Simulation summary

When β-GaS [P6_3/mmc, no. 194] is calculated with PBEsol, with HSE06's band energies, the electron transport relaxation time τ_e is 29 fs, the electron mobility μ_e along the most favorable axis, from full electron–phonon matrix elements is 100 cm2/V·s, the electron density-of-states effective mass (HSE06) is 1.54 m_e, the abs(S) at n_e = 10¹⁸ cm⁻³ (same model) is 490 μV/K, the product of the electron mobility and the 3/2 power of the relative DOS effective mass is 180 cm2/V·s and the electron mobility along the c axis of a tetragonal, trigonal or hexagonal crystal is 86 cm2/V·s.

We ran PBEsol, with HSE06's band energies on NaSmSe2 [R-3m] and found that its electron transport relaxation time τ_e is 14 fs, its electron mobility μ_e along the most favorable axis, from full electron–phonon matrix elements is 55 cm2/V·s, its electron density-of-states effective mass (HSE06) is 1.19 m_e, its abs(S) at n_e = 10¹⁸ cm⁻³ (same model) is 480 μV/K, its product of the electron mobility and the 3/2 power of the relative DOS effective mass is 65 cm2/V·s and its τ_m (holes) is 9 fs.